DFT results

formula & symmetry & case & functional & remark & electron affinity (EA) [eV] \\
\hline
BaI2O6 & C2/c, No. 15 & (010) face, film 7.9 angstroms in thickness & PBEsol & - & 3.36 \\
KCl2 & C2/m & (010) surface, 10.8 Å film & HSE12 & - & 2.87 \\
Ca3Al2O6 (C3A) & I4/mmm, No. 139 & (101) face, film 10.8 angstroms in thickness & PBEsol & - & 2.15 \\
ScIn4N5 & Cm, No. 8 & (010) face, film 3.5 angstroms in thickness & HSE06 & - & 3.23 \\
SrYAgSe3 & P21/m, No. 11 & (001) face, film 8.9 angstroms in thickness & r2SCAN & - & 3.41 \\
CuPtBiS3 & P212121, No. 19 & (001) face, film 12.5 angstroms in thickness & HSE06 & - & 4.00 \\
Cs2SrZn2S4 & C2/m, No. 12 & (010) face, film 8.1 angstroms in thickness & r2SCAN & - & 2.10 \\
HfZrSe3Te & C2/m, No. 12 & 2D sheet, 2 monolayers & r2SCAN-L & - & 5.05 \\
Hg3Zn2Te5 & Imm2, No. 44 & (100) face, film 8.9 angstroms in thickness & HSE12s & - & 3.82 \\
HfZrSnSe6 & R3, No. 146 & 2D sheet, 1 ML & PBEsol & - & 5.70 \\
Al2V2O7 & C2/c & (001) surface, 14.5 Å film & r2SCAN & - & 4.96 \\
CdHg3ZnTe5 & Imm2, No. 44 & (100) face, film 4.5 angstroms in thickness & r2SCAN & - & 3.56 \\
Rb2CdO2 & Pbcn & (001) surface, 9.4 Å film & r2SCAN & - & 1.62 \\
CaCoF4 & I41/a & (101) surface, 9.4 Å film & r2SCAN & - & 2.29 \\
Rb2PBr5 & - & thin film exposing the (100) face, thickness: approx. 12 Å, indexing: ordered cell, substitution: I for outermost Br & PBEsol & - & 3.67 \\
CsAuSe2S & C2/c & (001) surface, 7.0 Å film & LDA & - & 3.44 \\
Mg2CdZn2Se5 & R3m, No. 160 & (11-20) face, film 6.2 angstroms in thickness & HISS & - & 3.29 \\
TlInF3 & C2/m & (010) surface, 8.7 Å film & PBEsol & - & 3.48 \\
Mg2SiO4 & Fddd & (010) surface, 4.7 Å film & optB88-vdW & - & 3.89 \\
Ba2SeH2 & P-3m1, No. 164 & (10-11) face, film 6.9 angstroms in thickness & BLYP & - & 0.94 \\
NaCrSe2 & R3m, No. 160 & (11-20) face, film 7.4 angstroms in thickness & rMS-RPBEl & - & 3.87 \\
AgSbS2 (silver antimony disulfide) & P2/c, No. 13 & (001) face, film 16.2 angstroms in thickness & mTASK & - & 3.18 \\
CaTlSbCl6 & P312 & (11-20) surface, 3.5 Å film & HSE06 & - & 3.93 \\
Cu2CrS4 & - & sheet & PBEsol & - & 5.02 \\
LaCN2F & - & thin film exposing the (110) face, thickness: approx. 13 Å, indexing: ordered cell, substitution: Cl for outermost F & PBEsol & - & 3.42 \\
HfPt2S3Se3 & - & 2D sheet & TM & doubtful & 4.82 \\
ScIn3AlN5 & Imm2, No. 44 & (100) face, film 6.9 angstroms in thickness & r2SCAN & - & 4.21 \\
V2AgO6 & P-1, No. 2 & (100) face, film 10.4 angstroms in thickness & HSE06 & doubtful & 6.20 \\
HoPO4 (holmium(III) phosphate) & - & thin film exposing the (110) face, ≈10 Å thick, O → S substitution at the outermost O sites & r2SCAN & - & 5.66 \\
TiTaAl2C4 & C2/m, No. 12 & (010) face, film 6.2 angstroms in thickness & LDA & - & 5.20 \\
CaPtH4 & Immm, No. 71 & (001) face, film 10.2 angstroms in thickness & r2SCAN & - & 4.43 \\
Ag2Zn2TeO6 & C2/m, No. 12 & (010) face, film 9.2 angstroms in thickness & N12-SX & - & 3.43 \\